PuTlBr₄ [C2/m]; r²SCAN+rVV10; E_VBM − E_VBM(opposite spin): 1.01 eV; conduction band edge splitting ΔE_c between spin channels: 1.67 eV
Sc2Hf3Zn2 [R3m]; DFT (r2SCAN); CIE L*: 80; a* value: -1; CIELAB b* (+ yellow, − blue): 1; chroma in the CIE L*a*b* colour space: 2
Co₂MnCr [P4/mmm]; DFT (r2SCAN); interband part of Im ε(ω) at a photon energy of 0.5 eV: 98; interband part of Im ε(ω) at a photon energy of 0.75 eV: 61; interband part of Im ε(ω) at a photon energy of 1 eV: 30; interband part of Im ε(ω) at a photon energy of 1.25 eV: 22; interband part of Im ε(ω) at a photon energy of 1.5 eV: 21; interband part of Im ε(ω) at a photon energy of 2 eV: 20
EuICl [Pnma]; r²SCAN+rVV10; average electron effective mass: 0.51 m₀